Computed values

monoclinic ZrPdTe4 in C2/m by MACE-MPA-0 (machine-learned potential) (remark: doubtful: the cell and its end members may not have kept one structure) => mixing energy relative to PdTe2 and ZrTe2 in the P-3m1 structure 97.04 meV atom⁻¹